Calculated properties

When PbSn (space group Pm-3m) is calculated with DFT-LDA, the formation energy is 0.05 eV per atom.
We ran DFT-LDA on trigonal In₂GaAlO₄ (indium gallium aluminum oxide) (space group P3̄m1) (remark: doubtful: it includes the strain energy of another functional's geometry) and found that its formation energy is -2.07 eV per atom.
We ran DFT (PBEsol) on ScYN2 (space group P4/mmm) and found that its formation energy is -1.90 eV per atom.
We ran PBE+D3 on CsCl-type MgLa and found that its formation energy is -0.11 eV per atom. In the lab, MgLa (Pm-3m) shows a formation enthalpy of -17.991 kJ/mol (298 K).
We ran PBE+D3(BJ) on trigonal Cd₂AsCl (space group P3m1) and found that its formation energy is -0.33 eV per atom.
We ran PBE+D3(BJ) on trigonal Ga₃As₂Sb (space group P3m1) and found that its formation energy is -0.22 eV per atom.
We ran PW91 on tetragonal HgLa₂GeO₆ (space group P4/mmm) (remark: doubtful: it includes the strain energy of another functional's geometry) and found that its formation energy is -1.96 eV per atom.
We ran MACE-MPA-0 (machine-learned potential) on monoclinic Ga₄AlN₅ (gallium aluminum nitride) (space group C2/m) and found that its formation energy is -0.26 eV per atom.
We ran DFT (PBE) on TaWN2 (space group Pmm2) and found that its formation energy is -0.61 eV per atom.
We ran SevenNet-l3i5 (machine-learned potential) on monoclinic Sc₅Al₂As₇ (scandium aluminum arsenide) (space group C2/m) and found that its formation energy is -1.00 eV per atom.
We ran PET-OMat-S (machine-learned potential) on tetragonal KNaLi₂Se₂ (potassium sodium lithium selenide) (space group P4mm) and found that its formation energy is -1.18 eV per atom.
We ran DFT-LDA on Ca2AsCl (space group P3m1) (remark: doubtful: it includes the strain energy of another functional's geometry) and found that its formation energy is -1.75 eV per atom.